DFT results

Task: estimate the PET-OMAD-S+D3(BJ) (machine-learned potential) result for rhombohedral Li4SrAs2 (space group #166).
Answer: C44 29.27 GPa, Poisson's ratio (Voigt–Reuss–Hill average) 0.163, longitudinal acoustic velocity (polycrystalline average) 5.098 km s⁻¹, aggregate shear-wave velocity VS 3.235 km s⁻¹ and Debye temperature (elastic) 407.8 K

Task: estimate the PBEsol result for the (110) tetragonal MgZr2Pt surface (space group #99) (4.7 Å thick layer).
Answer: E_vac − EF 3.76 eV

Q: What does r2SCAN+SOC give for a neutral Pt-on-Ca antisite in CaPt2O4 (space group P42/mmc) (28-atom cell)?
A: The electronic DOS in a window of about ±0.4 eV centered on the Fermi energy is 0.483 states/eV per atom.

Task: estimate the HSEsol result for a neutral selenium vacancy (next to 2 Pd and 1 Sn) in a sheet of PdSnSe4 (36-atom supercell) (remark: doubtful).
Answer: CBM depth below vacuum 5.40 eV

Q: What does r2SCAN give for triclinic SnGe4CSi2 (space group #1)?
A: The bulk modulus B0 is 90 GPa.

Task: estimate the MACE-MPA-0 (machine-learned potential) result for a neutral palladium-on-bismuth antisite (site 2 of 3) in tetragonal Ba2CaPd3Bi4 (space group #115) (relative to the pure elements, supercell of 30 atoms).
Answer: formation enthalpy 0.90 eV

Task: estimate the HSE06 result for the (001) tetragonal HfCo4Ge6 surface (space group #121) (12.8 Å thick layer).
Answer: E_vac − EF 5.10 eV

Q: What does PBEsol+D3 give for the (11-20) rhombohedral CdZn3Te4 surface (space group #160) (10.9 Å thick layer)?
A: The computed Eg is 1.68 eV.

Q: What does HISS give for substitutional zinc on the silicon site in tetragonal HfNi2Si2 (space group #139) (1-in-10 replacement)?
A: The electronic DOS in a window of about ±0.4 eV centered on the Fermi energy is 0.375 states/eV per atom.

Task: estimate the DSH result for orthorhombic CN (space group #58).
Answer: computed width of the largest electronic gap close to EF 5.958 eV and computed E_LUMO − E_HOMO 5.958 eV

Q: What does PBEsol give for the (100) surface of MnNi3 (space group I4/mmm) (5.3 Å film)?
A: The specific surface energy is 2.66 J/m².

Task: estimate the PBEsol result for P substituting for N (site 4 of 5) in Hf8CN5 (space group P1) (1 in 10).
Answer: electronic DOS in a window of about ±0.4 eV centered on the Fermi energy 0.467 states/eV per atom

Q: What does HSE12s give for the (010) monoclinic ScBi3O6 surface (space group #14) (12.3 Å thick layer) (remark: doubtful: the cell may not be fully relaxed)?
A: The computed Eg^dir is 3.532 eV.

Q: What does LAK give for Zr3Ti3Ge2P (space group P-62m) (remark: doubtful: it includes the strain energy of another functional's geometry)?
A: The formation energy is -0.94 eV/atom.

Task: estimate the MACE-MPA-0 (machine-learned potential) result for the (100) surface of CaCuAl (space group I4/mmm) (8.6 Å film).
Answer: specific surface energy 0.85 J/m²

Q: What does HSE06 give for a film, in (100) orientation, of YPd2Ga (≈7 Å thick, Ga → Al substitution at the outermost Ga sites)?
A: The computed Eg is 0.00 eV.